At the DFT-r2SCAN level, Y3Zn2In4 in C2/m shows an occupation n_5p per In atom of 2.5 and an indium 5p band centre (filled states only, Fermi level at zero) of -2.60 eV.
According to DFT-r2SCAN, SrAg2AuIn in Imm2 (remark: metallic, and in good metals electrons carry most of the heat) has a bulk modulus divided by modulus of rigidity of 3.91, a longitudinal wave velocity of 3.14 km s⁻¹, a transverse sound velocity of 1.37 km s⁻¹, an average sound velocity of 1.55 km s⁻¹, a T_D of 160 K and a κ_min of 0.39 W/m·K.
At the DFT-r2SCAN level, Ca4O3F2 in C2/m shows an elastic constant C44 of 35.0 GPa, an elastic constant C55 of 32.4 GPa, an elastic constant C66 of 55.6 GPa, an elastic constant C15 of -8.8 GPa, an elastic constant C25 of -4.9 GPa and an elastic constant C35 of -3.7 GPa.
According to DFT-HSE06, ordered LaAgGe0.5Si0.5 in P3m1 has a theoretical E_g of 0.00 eV.
At the r2SCAN+SOC level, CaPdF6 in R-3 shows a valence-band spin-splitting energy of 0.00 meV, a linear spin-splitting coefficient for holes of 0.00 eV Å, a spin splitting Δ_CB of 0.00 meV and a conduction-band spin-splitting coefficient α of 0.00 eV Å.
At the DFT-r2SCAN level, ZrAl2 in P63/mmc shows a lightness (L*) of 79, an a* coordinate in CIELAB color space of 0.00, a b* value of 1 and a C* value in CIELAB color space of 1.
According to DFT-r2SCAN, Nb3Rh2Pt in P4/mmm has an avg. Bader vol. (Nb) of 13.5 Å3, an avg. Bader vol. (Rh) of 17.5 Å3 and an avg. Bader vol. (Pt) of 19.3 Å3.
At the DFT-r2SCAN level, Nb2MoAu in P4/mmm (remark: metallic, and in good metals electrons carry most of the heat) shows a bulk modulus divided by modulus of rigidity of 3.65, a longitudinal wave velocity of 4.90 km s⁻¹, a transverse sound velocity of 2.19 km s⁻¹, an average sound velocity of 2.48 km s⁻¹, a T_D of 285 K and a κ_min of 0.77 W/m·K.
According to DFT-r2SCAN, MoAlSb in I4mm has a volume of 17.0 Å^3/atom.
At the DFT-r2SCAN level, the 99Ru Mössbauer spectrum of Sr4TiRuO8 in Cmmm shows a Ru Mössbauer isomer shift with respect to ruthenium metal of -0.21 mm/s, a Ru quadrupole coupling constant of 1.16 mm/s, a principal EFG component V_zz at the Ru site of 15.0 ×10²¹ V/m² and an EFG asymmetry (Ru) of 0.00.
According to r2SCAN+U, Li3CrF6 in C2/c has a conduction-band effective mass at 7° from [10−1] of 42 mₑ.
At the DFT-r2SCAN level, Ta5Mo4Pd in P4/mmm shows an unscreened intraband plasma energy of 4.80 eV, a minimum Drude plasma frequency over polarization directions of 4.30 eV, a lowest plasmon excitation energy of 14.72 eV, a localized surface plasmon resonance quality factor −ε_1/ε_2 at 633 nm of 0.13, a solar absorptance of an opaque sample of 37 % and a VLT (10 nm film) of 20 %.
According to DFT-r2SCAN, URh2Ge2 in I4/mmm has an occupation n_4s per Ge atom of 1.3, a germanium 4s band centre (filled states only, Fermi level at zero) of -9.75 eV, an occupation n_4p per Ge atom of 2.7 and a germanium 4p band centre (filled states only, Fermi level at zero) of -3.99 eV.
At the r2SCAN+U level, Ra2FeThO6 in Fm-3m shows a ΔE_f of -2.85 eV/atom.
At the DFT-r2SCAN level, Ba4CaTa3O12 in Im-3m shows an interband part of Im ε(ω) at a photon energy of 0.5 eV of 0.60, an interband part of Im ε(ω) at a photon energy of 0.75 eV of 0.00, an interband part of Im ε(ω) at a photon energy of 1 eV of 0.00, an interband part of Im ε(ω) at a photon energy of 1.25 eV of 0.03, an interband part of Im ε(ω) at a photon energy of 1.5 eV of 0.22 and an interband part of Im ε(ω) at a photon energy of 2 eV of 0.47.
At the r2SCAN+U level, Bi2NiScO6 in Pc shows a G-modulus of 65.6 GPa, a modulus of elasticity in tension of 170 GPa, a Poisson's ratio ν of 0.30, a ρ_calc of 8.24 g/cm3, a K of 140 GPa and a universal anisotropy index A^U of 0.07.
According to DFT-r2SCAN, MgAu5As in P4/mmm has a lightness (L*) of 87, an a* coordinate in CIELAB color space of 1, a b* value of 8 and a C* value in CIELAB color space of 8.
According to DFT-HSE06, KNiU2S4 in Cmcm has a theoretical E_g (direct) of 0.70 eV.
According to r2SCAN+rVV10, C2H10F10N2Np2 in C2/c has a principal EFG component V_zz at the N site of 2.46 ×10²¹ V/m², an EFG asymmetry (N) of 0.24, a size of the N NMR quadrupolar coupling C_Q of 1.22 MHz, a highest pure quadrupole resonance frequency of nitrogen of 0.986 MHz, a principal EFG component V_zz at the C site of 3.62 ×10²¹ V/m² and an EFG asymmetry (C) of 0.37.
According to DFT-HSE06, BaSrYBiO6 in F-43m has a theoretical E_g (direct) of 3.97 eV, a theoretical E_gap with SO coupling of 4.00 eV and a theoretical min. direct gap (incl. SOC) of 4.00 eV.
At the DFT-r2SCAN level, cubic K2SiH6 in Fm-3m shows a nearest-neighbour Si–H distance of 1.60 angstrom and a nearest-neighbour K–H distance of 2.76 angstrom.
According to r2SCAN+U shifted to the HSE06 gap, CaCrSiO5 in C2/c has a refractive index at 589 nm normal to the bc plane of 1.99, an index of refraction for b-polarized light (589 nm) of 2.21 and a c-axis refractive index at 589 nm of 12.34.
According to DFT-r2SCAN, ordered ScHf0.5Ti0.5N2 in P2/m has a reflection dip wavelength λ_dip of 520 nm and a reflectance at the local minimum of the reflection spectrum of 10 %.
At the DFT-r2SCAN level, TiFeCo2 in Fm-3m shows a volume of 12.3 Å^3/atom.
According to r2SCAN shifted to the HSE06 gap, Rb3(CO3)F in R-3c has an ordinary-ray index of refraction at a wavelength of 589 nm of 1.56 and a c-axis refractive index at 589 nm of 1.48.
At the DFT-r2SCAN level, TiFeIr2 in P4/mmm shows an occupation n_3d per Ti atom of 2.8, a titanium 3d band centre (filled states only, Fermi level at zero) of -3.03 eV, an occupation n_3d per Fe atom of 6.5, an iron 3d band centre (filled states only, Fermi level at zero) of -3.53 eV, an occupation n_5d per Ir atom of 8.0 and an iridium 5d band centre (filled states only, Fermi level at zero) of -3.44 eV.
At the r2SCAN+rVV10 level, ordered SnSe1.5S0.5 in Pm shows an avg. Bader vol. (Sn) of 16.1 Å3, an avg. Bader vol. (Se) of 30.8 Å3 and an avg. Bader vol. (S) of 28.5 Å3.
At the DFT-r2SCAN level, Ti6VRu5 in Immm shows a nearest-neighbour Ti–Ru distance of 2.65 angstrom and a nearest-neighbour Ti–V distance of 2.68 angstrom.
At the r2SCAN+rVV10 shifted to the HSE06 gap level, Cs2YNpSe4 in P2/m shows a static refractive index n(0) of 2.32, a high-frequency dielectric constant ε_∞ of 5.39, a refractive index at 589 nm of 2.58, a double refraction at long wavelengths of 0.231, a birefringence value (Δn) at λ = 589 nm of 0.370 and a threshold energy for direct absorption of 1 per micrometer of 1.61 eV.
According to r2SCAN+U, CdGaWO5 in C2/c has a nearest-neighbour Ga–O distance of 1.82 angstrom, a nearest-neighbour W–O distance of 1.91 angstrom and a nearest-neighbour Cd–O distance of 2.20 angstrom.
At the DFT-HSE06 level, MnGa2I8 in C2/m shows a theoretical E_g of 2.74 eV.
According to DFT-HSE06, LiNbO3-type ZnSnO3 in R3c has a theoretical E_g of 3.15 eV. In experiments on ZnSnO3 (R3c), the band gap is 3.4 eV.